Crystal & Symmetry & System & Method & Remark & Result \\
\hline
amorphous In-Ga-Zn oxide (In:Ga:Zn = 1:1:4) & - & 84 O atoms, defect-free, quenched sample 5 & r2SCAN & not checked against measurements; a learned potential made the glass & mean initial-state ΔE$_B$(O 1s) for the 3 sites with 1 In + 2 Zn coordination (zero at the mean of all O sites) -0.14 eV; mean initial-state ΔE$_B$(O 1s) for the 18 sites with 1 In + 3 Zn coordination (zero at the mean of all O sites) 0.00 eV; average initial-state O 1s binding energy shift of the 9 atoms coordinated by 4 Zn, relative to the average over all O atoms -0.09 eV \\
Mo(CO)6 on the Si-terminated tetragonal MoSi2(112) surface at an initial I coverage of 4.8 atoms/nm² & - & slab area 1.65 × 10⁻¹⁴ cm² per cell & rev-vdW-DF2 & - & adsorbate net charge from Bader charge analysis -0.08 e; change in surface work function after adsorption -0.14 eV; maximum harmonic vibrational wavenumber of the adsorbate 2098 cm^-1 \\
lead-doped 4H-SiC (P6_3mc) containing 1.3×10²¹ cm⁻³ of substitutional Pb_C (2.78% of that sublattice) & - & neutral dopant in a periodic supercell, hexagonal site with 4 Si neighbors, undoped r2SCAN lattice parameters, 3m site symmetry, without SOC & HSE06 on r2SCAN geometries & not checked against measurements; another form is close in energy, and other methods may prefer it & calculated band centre of the second-lowest impurity band in the band gap above the VBM 1.15 eV; calculated second-lowest in-gap impurity band bottom above the VBM 0.92 eV; calculated top of the second-lowest impurity-state band lying in the gap relative to the valence band maximum 1.85 eV; fraction of states filled in the second-lowest impurity band in the band gap 100 %; on-site Pb contribution to the second-lowest impurity band in the forbidden gap 31 %; share of the second-lowest impurity band in the gap residing on Pb's neighboring atoms 21 % \\
unmodified silver (111) & - & ordered monolayer of the amine C18H39N (R-NH2 → RNH2*, R = octadecyl), areal density 5.56 nm⁻², 2-molecule supercell & optB88-vdW on rev-vdW-DF2 geometries & this kind of calculation missed its lab check; such changes were mostly too negative; noisy by about 0.05 eV; not every molecule is bonded to the surface & work function change upon coating -1.84 eV \\
thermal ALD of Ti5Si3 on Si/Ti-terminated Ti5Si3(0001) from Ti(CH3)2Cp2, then Si2Cl6, then H2 & - & doses: 10 Pa for 2 s then 100 Pa for 10 s then 100 Pa for 10 s, with 5 s purges & a mean-field microkinetic model on RPBE//rev-vdW-DF2 (worse than guessing on published processes) & this model missed its lab check; the model has no sink for the precursor's carbon, so any that stays limits growth; some by-products' volatility is assumed; saturation is unsure, as dense layers rebuild the surface; no growth of Ti5Si3; that may be false, as this functional puts deposition too far uphill; not yet steady & net growth per cycle (GPC) of Si at 400 °C -0.046 atoms/nm²; net growth per cycle (GPC) of Ti at 400 °C -0.078 atoms/nm² \\
InGaZnO4 & P2/m & Mg on Zn's site next to W on In's site, Ga and Zn ordered in rows, charge +2, spin 1/2, on the In site with 6 O at a mean 2.19 Å, about C1 symmetry, nucleus: Mg with 5 O at 1.95 to 2.18 Å, part of the defect, 3.6 Å from the atom with the most spin & r2SCAN on HSE06 geometries & sensitive to the k-mesh; the isotropic part lacks core polarization & ²⁵Mg isotropic hyperfine coupling constant -0.18 MHz; anisotropic ²⁵Mg hyperfine coupling constant b (A∥ = a + 2b) -0.10 MHz \\
amorphous gallium zinc oxide with an atomic Ga:Zn ratio of 5:1 & - & Zn atom (neighbours O at 1.91, 2.00 and 2.12 Å; H at 1.73 Å; nearest metal Ga at 3.24 Å; 1.73 Å from the defect) at an O vacancy holding one H (charge 0; as H on metal; the missing O was bonded to 2 Ga and 1 Zn; nearest metals Ga at 1.6 Å, Ga at 1.9 Å, Zn at 2.3 Å, Ga at 3.0 Å and Ga at 3.3 Å) & LAK on r2SCAN geometries & a learned potential made the glass; this form is never the stable one in HSE06 & N$_s$↑ − N$_s$↓ in the atom's PAW sphere 0.025 electrons; p component of the local spin magnetization in the PAW sphere 0.029 electrons; l = 2 spin population in the atom's PAW augmentation sphere 0.013 electrons \\
Al(CH$_3$)$_3$* + ZrF$_4$* → Al(CH$_3$)$_3$F* + ZrF$_3$* on the Al-terminated (110) surface of D0₂₃ ZrAl$_3$ & - & - & rev-vdW-DF2 & this method missed its lab check; the barrier may be too low, as DFT didn't follow the whole path & activation barrier with respect to the separately adsorbed reactants 1.53 eV \\
InAl3As4 & P-43m & Si on In's site, an ordered alloy & r2SCAN with HSE06 band edges & a charge may not be stable; this method missed its lab check & E(+/-) - E$_{VBM}$ 2.05 eV; E$_{CBM}$ - E(+/-) 0.10 eV \\
β-Si$_3$N$_4$(0001) surface with 6.0 NH$_2$ and 6.0 NH groups per nm² & - & C atom (in a molecule with no bond to the surface; bonded to 2 H, O and C; one of 4 alike) of intact adsorbed Si(OEt)4, surface concentration Γ = 0.67 nm⁻² & HSE06 ΔSCF on r2SCAN+rVV10 geometries & its lab check passed, but had no case like this & binding energy E$_b$ of the carbon 1s level with respect to the vacuum level of the surface without adsorbates (calibrated to one measured line) 291.07 eV \\
the reaction AlI3* → AlI2* + I* on Al-terminated Al3Ta(110) precovered with 7.2 Br per nm² & - & 1.4 nm² cell & harmonic transition-state theory on rev-vdW-DF2 & this method missed its lab check on clean surfaces' barriers; the surface itself rearranges; the layer rearranges into a lower form than its reference; an adsorbed state may be short-lived; the layer has a lower arrangement that the search missed; counts from the reactant's rearranged layer; may include a further rebuilding of the surface; may be too fast, as any rise to the separated fragments isn't counted & lg(k$_{fwd}$/s⁻¹) at 200 °C 3.8; lg(k$_{fwd}$/s⁻¹) at 300 °C 5.3; lg(k$_{fwd}$/s⁻¹) at 400 °C 6.3 \\
2H-MoSe$_2$ & - & nickel-on-molybdenum substitution, using elemental reference phases for the atomic chemical potentials & r2SCAN+rVV10 with HSE06 band edges & not checked against measurements & E$_{form}$ (E$_F$ at midgap) 3.79 eV; ground-state defect charge for E$_F$ − E$_V$ = E$_g$/2 -1 e \\